First-principles data

r2SCAN run on Hf4Al12H [Cmmm], spin-unpolarized finished: formation energy = -0.35 eV atom⁻¹
r2SCAN run on Li3Te2 [P4/nmm] finished: formation energy = -0.96 eV atom⁻¹